Calculated properties

Pb4SSe2Te (space group P4mm, no. 99) | mTASK | hole effective mass mh* harmonically averaged over directions: 0.181 m_e
AlCr2ScO6 (space group R3, no. 146) | TASK | net magnetization: 0.6 μB/atom
Zr2FeSi3 (space group P63/mmc) | SOGGA11 | formation energy: -0.6 eV/atom
PdTiSc (space group P-62m, no. 189) | r2SCAN | electronic DOS in a window of about ±0.2 eV centered on the Fermi energy: 0.793 states/eV per atom
TaMo2Se6 (space group Cm), -0.8% biaxial strain in the (001) plane | OFR2 | calculated bandgap energy: 0.0 eV
ZnIr4Co (space group P4/mmm, no. 123) | rVV10 | electronic DOS in a window of about ±0.2 eV centered on the Fermi energy: 1.052 states/eV per atom | spin polarization near the Fermi level: 0.81 % | shear modulus (VRH average): 124.0 GPa | aggregate Young's modulus Y (VRH): 317.6 GPa | c11: 473.7 GPa | c12: 122.6 GPa
InScY2N4 (space group Pmmm, no. 47), at the lattice parameters of Y2ScGaN4 | PBEsol | hole effective mass mh* harmonically averaged over directions: 0.344 m_e
Ba2SrLu4O9 (space group R32), at 10 GPa | r2SCAN | (V − V0)/V0: -6.962 %
ZnMg3S4 (space group P-43m, no. 215) | HLE16 | hole effective mass mh* harmonically averaged over directions: 0.875 m_e
Nb9AsO25 (space group P4/n), +3% uniaxial strain along [110], other dimensions held | HSEsol | calculated minimum direct energy gap: 3.743 eV
Ti6C3N2 (space group C2/m), -2% biaxial strain in the (010) plane | HSE06 | calculated bandgap energy: 0.0 eV
Ga2Ti (space group Cmmm, no. 65), +2.4% [010] uniaxial strain, lateral dimensions fixed | WC | electronic DOS in a window of about ±0.2 eV centered on the Fermi energy: 0.445 states/eV per atom